Calculated properties

formula  functional  result
film of TmMg(100) on Ba2OTe(001)  r²SCAN+rVV10  shortest distance across 3.26 Å; interface dipole 1.26 eV
film of BaPd(010) on Au(100), lattice match 2  r²SCAN+rVV10  work of separation 1.76 J/m²; shortest distance across 2.79 Å; contact potential -2.98 eV